Calculated properties

methylated amorphous SiO2 (a model of SiOCH), with 2.8 Si-CH3 and 1.4 OH per nm², reaction OH* + CF3C2H4SH → C3H4F3S* + H2O, 1.45 nm² cell / optB88-vdW//r2SCAN+rVV10 (remark: r2SCAN+rVV10 missed its lab check on barriers; one patch of a glass that a learned potential made; the slab may have a lower form) / activation barrier relative to the adsorbed state: 1.76 eV / apparent activation energy relative to the separated reactants: 0.85 eV
gas-phase reaction [AlCl2(NH2)]2 → 2 AlCl2(NH2) / ωB97M-V//PBE0-D3(BJ) (remark: not checked against measurements) / ΔH$_{diss}$(298 K): 275.5 kJ/mol / Gibbs free energy change of the reaction at 298 K and 1 bar: 214 kJ/mol / Gibbs free energy change of the reaction at 500 K and 1 bar: 169 kJ/mol / Gibbs free energy change of the reaction at 700 K and 1 bar: 124 kJ/mol
hcp Ru asymmetric 22° GB (10 -9 -1 7)/(5 -11 6 7) with interstitial O, stability rank 40 (of 136 sites, from the most stable down) by ML interatomic potential, 0.84 solute atoms per nm² of area / DFT (PBEsol) (remark: not checked against measurements) / energy change on moving the solute from its most stable site in bulk Ru to this site (negative if bound): -1.82 eV
Y$_3$Pt$_2$Ga$_9$ [Immm, No. 71], r²SCAN geometry, a < b < c setting / DFT (r2SCAN) / ρλ along the a axis at constant λ: 15.9 ×10⁻¹⁶ Ω m² / ρλ along the b axis at constant λ: 18.1 ×10⁻¹⁶ Ω m² / resistivity–mean free path product for transport along c, constant-λ approximation: 35.4 ×10⁻¹⁶ Ω m² / product of bulk resistivity and electron mean free path ρ$_{0λ}$ (constant λ, conductivity averaged over directions): 20.5 ×10⁻¹⁶ Ω m²
low-density non-crystalline InGaZnO$_4$ (mass density 5.24 g/cm³), O atom (bonded to 2 In and 1 Zn; 3.38 Å from the defect) at an O vacancy holding one H (charge +1; as H on metal; the missing O was bonded to 2 Ga and 1 Zn; nearest metals Ga at 1.8 Å, Ga at 1.9 Å, Zn at 2.6 Å, Zn at 3.0 Å and Zn at 3.2 Å) / DFT (r2SCAN) (remark: not checked against measurements; a learned potential made the glass; without the cell's charged background, about 0.2 eV higher per unit of positive charge; with the core hole its sign may differ) / initial-state contribution to the O 1s binding energy shift from the average over O atoms in the defect-free film: -0.92 eV / initial-state contribution to the O 1s binding energy shift, referenced to the same atom with no defect present: 0.09 eV
Rh [Fm-3m, No. 225], vacancy-trapped oxygen, relative to the vacancy-free host, O adjacent to 3 Rh, H$_2$O as O source and H$_2$ as by-product / RPBE on rescaled r2SCAN geometries (remark: not checked against measurements) / heat of solution without zero-point correction: 4.00 eV / dissolution energy with r2SCAN zero-point correction: 3.78 eV
H-capped germanium (100)-(2×1) surface, one H on each atom of the dimers, SiH4 adsorbed, surface cell area 1.28 nm², p = 10 Pa / transition-state theory on r2SCAN+rVV10 (remark: not checked against measurements) / log10 of the equilibrium fractional coverage of the molecular (non-dissociated) precursor state at 250 °C, ignoring its reactions: -8.3
amorphous TiO2 with 4.1 OH per nm², reaction SiMe2(NMe2)2 → SiMe2(NMe2)* + NMe2* (SiMe2(NMe2)2 = bis(dimethylamino)dimethylsilane), 1.46 nm² cell / rev-vdW-DF2//r2SCAN+rVV10 (remark: r2SCAN+rVV10 missed its lab check on barriers; a lower path may exist; one patch of a glass that a learned potential made) / activation barrier relative to the adsorbed state: 1.03 eV / apparent activation energy relative to the separated reactants: -0.12 eV
wurtzite GaN [P63mc], P on N's site, net spin 1 μB at charge +1 and 0 μB at charge 0 / DFT (r2SCAN) (remark: one charge would lose its carrier to a band; depends on the cell's size; such values missed their lab check) / PL band width W(0 K) for electron capture by the +1 state: 0.31 eV
clean TiN(100), reaction MoOCl4 → MoOCl3* + Cl* at a full inhibitor layer of ethanol (bound by EtOH → C2H5O* + ½ H2; 6.7 per nm²), surface cell area 1.78 nm², p = 10 Pa / transition-state theory on r2SCAN+rVV10 (remark: not checked against measurements; each molecule is taken to wait as the bound ion; the adsorbed precursor is ionized, so this holds only at about one per cell; with estimated vibrations) / Arrhenius activation energy E$_a$ with the adsorbed state as initial state, T = 400 °C: 0.65 eV / log10 of the first-order pre-exponential factor for reaction of the adsorbed species in s⁻¹ at 400 °C: 10.9 / log10 of the first-order rate constant for reaction of the adsorbed species, in s⁻¹, at 400 °C: 6.0 / lg(r$_f$ / s⁻¹) per site, reverse reaction excluded, T = 400 °C: 4.1
C14 Laves phase Na2Ba [P63/mmc], r2SCAN structure / HSE06 + Boltzmann transport with a constant mean free path (remark: the same calculation in r2SCAN missed its lab check; a lower, magnetic state may exist) / single-band carrier concentration at 295 K from the absolute value of the mean R$_H$: 0.856 ×10²² cm⁻³ / μ$_H$/λ at 295 K (mean free path λ in nm): 2.07 cm² V⁻¹ s⁻¹
the reaction Mo(CH2CHCHCH2)2* + O* → Mo(CH2CHCHCH2)* + CH2CHCH(CH2)O* on Mo(110) / harmonic transition-state theory on RPBE//rev-vdW-DF2 (remark: a lower path, on which other bonds change too, may exist; the barrier may be too low, as DFT didn't follow the whole path; the barrier may be far too high, as the path may not begin at the reactant's lowest pose) / log10(k$_f$/s⁻¹) at 200 °C, per site at unit coverages: -15.6 / log10(k$_f$/s⁻¹) at 300 °C, per site at unit coverages: -10.5 / log10(k$_f$/s⁻¹) at 400 °C, per site at unit coverages: -6.9 / base-10 logarithm of the per-site reverse rate constant in s⁻¹ at 300 °C and unit coverages: 6.0
anion-doped polar o-ZrO$_2$ with 3.12% of the anion sites occupied by N and 1.56% of the O sites vacant as charge compensation, (001) film, ε$_{biaxial}$ = 0%, Zr$_{32}$O$_{61}$N$_2$ per cell / r2SCAN+rVV10 / density ρ: 5.984 g/cc / effective polar optical phonon frequency: 308 cm⁻¹
pseudomorphic W on monolayer WSe2, 1 monolayer / r2SCAN+rVV10 (remark: a form with a torn or sheared substrate is lower) / work function: 4.77 eV / d$_{min}$ between first-ML atoms and substrate Se: 2.46 Å / QTAIM (Bader) charge per atom of the first layer: 0.46 e / magnitude of the topmost atomic layer's Hirshfeld magnetic moment per atom (spin only): 0.28 μ_B / d-band center of the top layer relative to the Fermi level: -0.32 eV
electron-induced cleavage of a free Mo(CO)3 molecule into neutral Mo(CO)2, the CO⁺ fragment ion and 2 outgoing electrons / ωB97M-V//ωB97X-D3(BJ) (remark: not checked against measurements; a ground state's spin is unsure) / thermochemical onset at 0 K: 16.58 eV
the gas-phase reaction AlH2Br → AlH2 + Br / optB88-vdW//PBE0-D3(BJ) (remark: not checked against measurements) / Δ$_r$H(298 K): 415.1 kJ/mol
SiHF$_3$ on δ-Ni$_2$Si(100), Ni-terminated, in the b < a < c axis setting / r2SCAN+rVV10//rev-vdW-DF2 (remark: the same calculation in rev-vdW-DF2 missed its lab check on binding energies; some starts fell apart, so it may be short-lived) / harmonic Gibbs free energy of adsorption at 10 Pa and 200 °C: -0.16 eV / harmonic Gibbs free energy of adsorption at 10 Pa and 300 °C: 0.08 eV / harmonic Gibbs free energy of adsorption at 10 Pa and 400 °C: 0.33 eV
O–Xe pair (neutral atoms, isolated), energies in the center-of-mass system, classical scattering by the repulsive branch of the lowest state identified / scalar-relativistic LDA (remark: not checked against measurements) / σ$_m$ at 100 eV: 3.15 Å² / σ$_m$ at 300 eV: 1.91 Å² / σ$_m$ at 1000 eV: 0.925 Å² / σ$_m$ at 3000 eV: 0.423 Å²
bare monoclinic ZrO2(-111), surface Zr atom (bonded to 6 O, and to Cl of the adsorbate; 1.3 Å below the adsorbate-free surface's top heavy atom; one of 4 alike) beside reacted Si2Cl6 (split into Cl4Si2 (on O and Zr) and 2 × Cl (on Zr)), coverage 0.75 per nm² / r2SCAN on r2SCAN+rVV10 geometries (remark: other products may be lower) / net Bader charge of the zirconium atom in the ground state: 2.62 e / net Bader charge of the core-ionized zirconium atom, core-hole charge included: 2.65 e / range (max − min) of Zr 3d5/2 shifts over like atoms in the initial-state approximation: 0.44 eV
F-exchanged Si(110):H (one H per top Si atom) with 2.4 H per nm² converted to F, 1.25 nm^2 surface supercell / r2SCAN+rVV10 (remark: this method missed its lab check on level shifts) / modification-induced vacuum level shift, measured against the potential deep inside the slab: 0.42 eV
breaking of the Si–O bond by aqueous HF in a Si(NH$_2$)$_3$-OSiH$_3$ cluster representing silicon oxynitride, plus 3 explicit H2O, etchant conc. 1 M, proceeding associatively / r2SCAN-D4/SMD//B3LYP-D4 (remark: this method missed its lab check) / relative Gibbs energy of intermediate 3 (adduct, 25 °C, separated reactants = 0): -71.7 kJ/mol / fourth transition-state free energy with respect to infinitely separated reactants (silicon–oxygen bond cleavage, 25 °C): -7.6 kJ/mol / Gibbs energy ΔG of the post-reactive complex relative to the reactants at infinite separation (25 °C): -77.6 kJ/mol
TiN(001)/monoclinic HfO$_2$(010)/TiN(001) capacitor with excess oxygen (3.7 atoms/nm²), added O atom (bonded to 5 Ti at 2.10 to 2.24 Å; in the electrode's outer plane) at O on N's site (in the electrode's outer plane) in a stack / LAK ΔSCF on r2SCAN geometries (remark: atoms' shifts narrowly missed their lab check; one small model of the interface; the oxide's binding energies are probably too high) / Fermi-level-referenced O 1s binding energy (calibrated with one measured line): 530.66 eV
dissociation of an isolated WO2H2 molecule into W(O)H2 and O⁻ upon capture of a free electron / ωB97M-V//ωB97X-D3(BJ) (remark: not checked against measurements) / thermochemical onset at 0 K: 5.84 eV
aqueous [NiCl4(H2O)2]²⁻, octahedral, triplet / B3LYP-D4/C-PCM with no outer waters (remark: a species may have a lower form) / highest ν$_{harm}$: 3748 cm⁻¹